| Compound | Symmetry | Method | Modulus of elasticity in shear [GPa] | Young's modulus of elasticity [GPa] | Poisson's ratio | Crystallographic density D_x [g cm⁻³] | B [GPa] | A^U | expt. |
|---|---|---|---|---|---|---|---|---|---|
| LaSbS2Br2 | P2_1/c | r²SCAN+rVV10 | 14.7 | 37.2 | 0.26 | 4.75 | 23.8 | 0.74 | - |
| Tl2Te2O5 | P2_1/c | r²SCAN+rVV10 | 14.1 | 35.4 | 0.26 | 7.67 | 23.4 | 1.6 | - |
| K6MnTe4 | P6_3mc | r²SCAN+rVV10 | 8.0 | 20.8 | 0.30 | 3.11 | 16.2 | 0.69 | - |
| BaY2PdO5 | P4/mbm | r²SCAN | 69.3 | 180 | 0.30 | 6.68 | 146 | 0.31 | - |
| Ag6ZnSn | Amm2 | r²SCAN | 21.1 | 58.9 | 0.40 | 9.76 | 94.0 | 4.1 | - |
| KNaThF6 | P-3 | r²SCAN | 19.8 | 51.8 | 0.31 | 5.03 | 45.2 | 0.18 | density 4.985 g/cm³ (direct density measurement) |
| La6Ir4Pd | I-42m | r²SCAN | 12.4 | 35.4 | 0.43 | 10 | 81.9 | 2.5 | - |
| Na6GaP3 | P-1 | r²SCAN | 19.8 | 48.3 | 0.22 | 2.21 | 28.1 | 0.30 | - |